Computed values

* hexagonal MgB2(0001) contact on rhombohedral InSe(0001): r²SCAN+rVV10 with HSE06 band edges (remark: this method failed a lab check: a barrier's change between two metals on one substrate) electron barrier height 0.845 eV, hole barrier height 0.278 eV